DFT results

Q: What does GGA-PBEsol give for Br2ClK3 (P-3m1, #164) (under 2 GPa)?
A: The volume is 30.4 Å³/atom.

Task: estimate the MACE-MPA-0 (machine-learned potential) result for AgLiPd6Pt4 (I4/mmm, #139).
Answer: volume 15.5 Å³/atom

Q: What does r²SCAN give for InTi5 (P-62m, #189) ((0001) biaxial strain, ε = -1%)?
A: The volume is 17.6 Å³/atom.

Task: estimate the rev-vdW-DF2 result for AgSbSe (Pmn21, #31).
Answer: volume 25.1 Å³/atom

Task: estimate the PET-OMAD-S (machine-learned potential) result for In2GaAlP3Sb (Cm).
Answer: volume 24.7 Å³/atom

Q: What does GGA-PBEsol give for CdMgS2 (R-3m, #166)?
A: The volume is 23.9 Å³/atom.

Q: What does GGA-PBEsol give for Al3NiW2 (R-3m, #166) (uniaxially strained by -3% along [0001])?
A: The volume is 13.3 Å³/atom.

Q: What does GGA-PBEsol give for Ag2CoO2S2Sr2 (I4/mmm, #139)?
A: The volume is 16.4 Å³/atom.